Relaxed structures from a DFT study of Ru(PF3) adsorbed on Al/Ru-terminated RuAl(110)

They can include metastable forms and reference structures, such as a clean host or a free molecule. Learned potentials proposed many of the starting structures, and made any amorphous part.

A slab (Al32F3PRu33), relaxed in rev-vdW-DF2 with the first 32 atoms held:
69
Lattice="10.3674 0 0 -3.4558 9.7744 0 0 0 25" pbc="T T F"
Ru 0.864 1.222 6
Al 3.456 1.222 6
Ru 6.048 1.222 6
Al 8.639 1.222 6
Al 0 3.665 6
Ru 2.592 3.665 6
Al 5.184 3.665 6
Ru 7.776 3.665 6
Ru -0.864 6.109 6
Al 1.728 6.109 6
Ru 4.32 6.109 6
Al 6.912 6.109 6
Al -1.728 8.553 6
Ru 0.864 8.553 6
Al 3.456 8.553 6
Ru 6.048 8.553 6
Al 0 0 8.116
Ru 2.592 0 8.116
Al 5.184 0 8.116
Ru 7.776 0 8.116
Ru -0.864 2.444 8.116
Al 1.728 2.444 8.116
Ru 4.32 2.444 8.116
Al 6.912 2.444 8.116
Al -1.728 4.887 8.116
Ru 0.864 4.887 8.116
Al 3.456 4.887 8.116
Ru 6.048 4.887 8.116
Ru -2.592 7.331 8.116
Al 0 7.331 8.116
Ru 2.592 7.331 8.116
Al 5.184 7.331 8.116
Al 8.59 1.151 10.125
Al 1.771 6.17 10.107
Al 3.436 1.232 10.196
Ru 6.025 1.221 10.207
Al 0.013 3.683 10.185
Al 5.189 3.666 10.221
Ru 4.339 6.107 10.208
Al 6.928 6.093 10.197
Al 3.453 8.549 10.228
Ru 6.055 8.531 10.207
Al -1.729 8.558 10.221
Ru 0.856 8.57 10.208
Ru 0.829 1.246 10.272
Ru 7.811 3.64 10.274
Ru 2.568 3.69 10.278
Ru -0.833 6.094 10.278
Ru 9.409 2.313 12.223
Ru 2.615 0.042 12.309
Ru 7.787 0.015 12.313
Ru 4.313 2.383 12.302
Ru 6.078 4.923 12.309
Ru 1.007 5.088 12.294
Ru 2.547 7.267 12.318
Ru 7.72 7.307 12.302
Al 1.745 2.437 12.438
Al 6.836 2.447 12.361
Al 3.575 4.843 12.356
Al 8.626 4.904 12.44
Al 5.124 7.346 12.353
Al -0.081 7.428 12.354
Al -3.427 9.706 12.36
Al 1.762 9.724 12.353
Ru 0.068 3.771 13.92
P 0.807 4.883 15.735
F 2.359 5.049 16.005
F 0.409 6.399 15.967
F 0.398 4.333 17.164

A slab (Al32F3PRu33), relaxed in rev-vdW-DF2 with the first 32 atoms held:
69
Lattice="10.3674 0 0 -3.4558 9.7744 0 0 0 25" pbc="T T F"
Ru 0.864 1.222 6
Al 3.456 1.222 6
Ru 6.048 1.222 6
Al 8.639 1.222 6
Al 0 3.665 6
Ru 2.592 3.665 6
Al 5.184 3.665 6
Ru 7.776 3.665 6
Ru -0.864 6.109 6
Al 1.728 6.109 6
Ru 4.32 6.109 6
Al 6.912 6.109 6
Al -1.728 8.553 6
Ru 0.864 8.553 6
Al 3.456 8.553 6
Ru 6.048 8.553 6
Al 0 0 8.116
Ru 2.592 0 8.116
Al 5.184 0 8.116
Ru 7.776 0 8.116
Ru -0.864 2.444 8.116
Al 1.728 2.444 8.116
Ru 4.32 2.444 8.116
Al 6.912 2.444 8.116
Al -1.728 4.887 8.116
Ru 0.864 4.887 8.116
Al 3.456 4.887 8.116
Ru 6.048 4.887 8.116
Ru -2.592 7.331 8.116
Al 0 7.331 8.116
Ru 2.592 7.331 8.116
Al 5.184 7.331 8.116
Al 3.506 1.292 10.125
Al 6.869 6.048 10.107
Ru 6.07 1.223 10.207
Al 8.66 1.212 10.197
Ru 7.784 3.648 10.208
Al 0.001 3.66 10.221
Ru 2.585 3.687 10.207
Al 5.186 3.669 10.229
Al 1.711 6.125 10.197
Ru 4.301 6.111 10.208
Al -1.74 8.535 10.185
Al 3.451 8.552 10.221
Ru 0.899 1.197 10.273
Ru -0.895 6.124 10.278
Ru 6.072 8.528 10.278
Ru 0.829 8.577 10.273
Ru 2.685 0.132 12.223
Ru 7.781 0.06 12.302
Ru 4.309 2.428 12.312
Ru 9.48 2.402 12.31
Ru 0.919 4.913 12.302
Ru 6.093 4.951 12.318
Ru 7.633 7.129 12.294
Ru 2.561 7.295 12.309
Al 10.348 0.007 12.44
Al 1.699 2.513 12.361
Al 6.877 2.495 12.353
Al -1.647 4.79 12.355
Al 3.515 4.872 12.353
Al 0.012 7.316 12.439
Al 5.065 7.375 12.355
Al 1.803 9.771 12.361
Ru -1.801 8.451 13.92
P -2.582 7.365 15.734
F 8.155 5.845 15.986
F 6.227 7.227 15.981
F -2.187 7.923 17.164

A slab (Al32F3PRu33), relaxed in rev-vdW-DF2 with the first 32 atoms held:
69
Lattice="10.3674 0 0 -3.4558 9.7744 0 0 0 25" pbc="T T F"
Ru 0.864 1.222 6
Al 3.456 1.222 6
Ru 6.048 1.222 6
Al 8.639 1.222 6
Al 0 3.665 6
Ru 2.592 3.665 6
Al 5.184 3.665 6
Ru 7.776 3.665 6
Ru -0.864 6.109 6
Al 1.728 6.109 6
Ru 4.32 6.109 6
Al 6.912 6.109 6
Al -1.728 8.553 6
Ru 0.864 8.553 6
Al 3.456 8.553 6
Ru 6.048 8.553 6
Al 0 0 8.116
Ru 2.592 0 8.116
Al 5.184 0 8.116
Ru 7.776 0 8.116
Ru -0.864 2.444 8.116
Al 1.728 2.444 8.116
Ru 4.32 2.444 8.116
Al 6.912 2.444 8.116
Al -1.728 4.887 8.116
Ru 0.864 4.887 8.116
Al 3.456 4.887 8.116
Ru 6.048 4.887 8.116
Ru -2.592 7.331 8.116
Al 0 7.331 8.116
Ru 2.592 7.331 8.116
Al 5.184 7.331 8.116
Ru 0.871 1.217 10.233
Al 3.461 1.241 10.213
Ru 6.055 1.198 10.191
Al 8.656 1.237 10.241
Al -0.009 3.643 10.243
Ru 2.586 3.684 10.212
Al 5.188 3.655 10.22
Ru -0.839 6.109 10.192
Al 1.743 6.129 10.198
Ru 4.333 6.098 10.201
Al 6.924 6.11 10.21
Al -1.745 8.541 10.216
Al 3.442 8.531 10.203
Ru 0.85 8.561 10.198
Ru 6.028 8.554 10.21
Ru 7.784 3.66 10.261
Al 6.872 2.257 12.311
Al 1.727 2.437 12.325
Ru 4.299 2.442 12.309
Ru 0.988 4.91 12.284
Al 3.553 4.894 12.343
Al -1.546 4.978 12.316
Al 0.004 7.338 12.325
Ru 2.589 7.32 12.309
Al 5.189 7.255 12.341
Ru 7.756 7.335 12.306
Ru 4.338 9.663 12.284
Al -3.44 9.771 12.323
Ru -0.835 9.757 12.287
Al 1.731 9.756 12.324
Ru 6.155 4.837 12.392
Ru 9.479 2.447 12.597
Ru 7.538 3.83 14.008
P -0.482 2.117 14.703
F 0.972 2.075 15.353
F 9.322 0.847 15.477
F -1.068 3.198 15.779

A slab (Al32F3PRu33), relaxed in rev-vdW-DF2 with the first 32 atoms held:
69
Lattice="10.3674 0 0 -3.4558 9.7744 0 0 0 25" pbc="T T F"
Ru 0.864 1.222 6
Al 3.456 1.222 6
Ru 6.048 1.222 6
Al 8.639 1.222 6
Al 0 3.665 6
Ru 2.592 3.665 6
Al 5.184 3.665 6
Ru 7.776 3.665 6
Ru -0.864 6.109 6
Al 1.728 6.109 6
Ru 4.32 6.109 6
Al 6.912 6.109 6
Al -1.728 8.553 6
Ru 0.864 8.553 6
Al 3.456 8.553 6
Ru 6.048 8.553 6
Al 0 0 8.116
Ru 2.592 0 8.116
Al 5.184 0 8.116
Ru 7.776 0 8.116
Ru -0.864 2.444 8.116
Al 1.728 2.444 8.116
Ru 4.32 2.444 8.116
Al 6.912 2.444 8.116
Al -1.728 4.887 8.116
Ru 0.864 4.887 8.116
Al 3.456 4.887 8.116
Ru 6.048 4.887 8.116
Ru -2.592 7.331 8.116
Al 0 7.331 8.116
Ru 2.592 7.331 8.116
Al 5.184 7.331 8.116
Al 8.691 1.291 10.124
Al 1.685 6.049 10.107
Ru 0.887 1.223 10.207
Al 3.477 1.212 10.197
Ru 2.6 3.649 10.208
Al 0.003 3.669 10.228
Al 5.185 3.661 10.221
Ru 7.769 3.687 10.207
Ru -0.883 6.111 10.208
Al 6.895 6.124 10.196
Al 3.443 8.535 10.185
Al -1.733 8.552 10.221
Ru 6.084 1.197 10.275
Ru 4.288 6.124 10.278
Ru 0.888 8.528 10.278
Ru 6.013 8.577 10.27
Ru 7.865 0.136 12.223
Ru 2.594 0.061 12.301
Ru 4.296 2.404 12.309
Ru 9.492 2.428 12.313
Ru 6.101 4.917 12.303
Ru 0.907 4.95 12.318
Ru 2.449 7.128 12.295
Ru 7.742 7.295 12.31
Al 5.16 0.006 12.441
Al 1.693 2.495 12.354
Al 6.881 2.518 12.362
Al 3.536 4.791 12.357
Al -1.67 4.872 12.353
Al 5.194 7.322 12.435
Al -0.12 7.375 12.354
Al -3.385 9.77 12.359
Ru 3.371 8.46 13.919
P 2.53 7.419 15.733
F 0.964 7.278 15.925
F 2.899 5.91 16.044
F 2.869 8.022 17.16

A slab (Al32F3PRu33), relaxed in rev-vdW-DF2 with the first 32 atoms held:
69
Lattice="10.3674 0 0 -3.4558 9.7744 0 0 0 25" pbc="T T F"
Ru 0.864 1.222 6
Al 3.456 1.222 6
Ru 6.048 1.222 6
Al 8.639 1.222 6
Al 0 3.665 6
Ru 2.592 3.665 6
Al 5.184 3.665 6
Ru 7.776 3.665 6
Ru -0.864 6.109 6
Al 1.728 6.109 6
Ru 4.32 6.109 6
Al 6.912 6.109 6
Al -1.728 8.553 6
Ru 0.864 8.553 6
Al 3.456 8.553 6
Ru 6.048 8.553 6
Al 0 0 8.116
Ru 2.592 0 8.116
Al 5.184 0 8.116
Ru 7.776 0 8.116
Ru -0.864 2.444 8.116
Al 1.728 2.444 8.116
Ru 4.32 2.444 8.116
Al 6.912 2.444 8.116
Al -1.728 4.887 8.116
Ru 0.864 4.887 8.116
Al 3.456 4.887 8.116
Ru 6.048 4.887 8.116
Ru -2.592 7.331 8.116
Al 0 7.331 8.116
Ru 2.592 7.331 8.116
Al 5.184 7.331 8.116
Al 8.59 1.151 10.125
Al 1.77 6.17 10.107
Al 3.435 1.232 10.196
Ru 6.025 1.221 10.207
Al 0.013 3.683 10.185
Al 5.189 3.666 10.221
Ru 4.338 6.107 10.208
Al 6.928 6.093 10.197
Al 3.453 8.549 10.228
Ru 6.054 8.531 10.207
Al -1.729 8.558 10.221
Ru 0.856 8.57 10.208
Ru 0.829 1.247 10.272
Ru 7.811 3.64 10.274
Ru 2.567 3.69 10.278
Ru -0.833 6.094 10.278
Ru 9.409 2.313 12.223
Ru 2.615 0.042 12.309
Ru 7.786 0.016 12.312
Ru 4.313 2.383 12.302
Ru 6.078 4.923 12.31
Ru 1.007 5.089 12.294
Ru 2.546 7.268 12.318
Ru 7.72 7.307 12.302
Al 1.744 2.438 12.438
Al 6.835 2.448 12.361
Al 3.574 4.843 12.356
Al 8.626 4.905 12.44
Al 5.124 7.346 12.353
Al -0.082 7.429 12.354
Al -3.428 9.707 12.36
Al 1.762 9.724 12.353
Ru 0.067 3.771 13.92
P 0.806 4.879 15.737
F 2.358 5.044 16.007
F 0.408 6.394 15.972
F 0.396 4.325 17.164

A slab (Al32F3PRu33), relaxed in rev-vdW-DF2 with the first 32 atoms held:
69
Lattice="10.3674 0 0 -3.4558 9.7744 0 0 0 25" pbc="T T F"
Ru 0.864 1.222 6
Al 3.456 1.222 6
Ru 6.048 1.222 6
Al 8.639 1.222 6
Al 0 3.665 6
Ru 2.592 3.665 6
Al 5.184 3.665 6
Ru 7.776 3.665 6
Ru -0.864 6.109 6
Al 1.728 6.109 6
Ru 4.32 6.109 6
Al 6.912 6.109 6
Al -1.728 8.553 6
Ru 0.864 8.553 6
Al 3.456 8.553 6
Ru 6.048 8.553 6
Al 0 0 8.116
Ru 2.592 0 8.116
Al 5.184 0 8.116
Ru 7.776 0 8.116
Ru -0.864 2.444 8.116
Al 1.728 2.444 8.116
Ru 4.32 2.444 8.116
Al 6.912 2.444 8.116
Al -1.728 4.887 8.116
Ru 0.864 4.887 8.116
Al 3.456 4.887 8.116
Ru 6.048 4.887 8.116
Ru -2.592 7.331 8.116
Al 0 7.331 8.116
Ru 2.592 7.331 8.116
Al 5.184 7.331 8.116
Ru 0.84 1.221 10.191
Al 3.444 1.221 10.211
Ru 6.034 1.232 10.201
Al 8.625 1.203 10.198
Ru 7.781 3.647 10.212
Al 0.008 3.687 10.243
Al 5.179 3.676 10.22
Ru -0.871 6.113 10.233
Al 1.711 6.094 10.242
Ru 4.313 6.132 10.191
Al 6.907 6.091 10.213
Ru 6.061 8.545 10.198
Al -1.711 8.564 10.216
Ru 0.883 8.552 10.21
Al 3.469 8.573 10.202
Ru 2.583 3.67 10.261
Ru 7.777 0.01 12.308
Al 5.176 0.077 12.34
Al 1.546 2.351 12.315
Al 6.816 2.436 12.343
Ru 9.38 2.422 12.285
Al -1.727 4.894 12.325
Ru 6.069 4.888 12.308
Al 3.496 5.075 12.312
Al -0.015 7.334 12.322
Al 5.182 7.348 12.324
Ru 7.747 7.348 12.288
Ru 2.574 7.443 12.284
Ru -0.845 9.769 12.306
Al 6.906 9.768 12.325
Ru 4.214 2.495 12.393
Ru 0.89 4.884 12.599
Ru 2.827 3.499 14.007
P 0.483 5.221 14.703
F -0.972 5.265 15.353
F 1.044 6.498 15.47
F 1.069 4.148 15.785
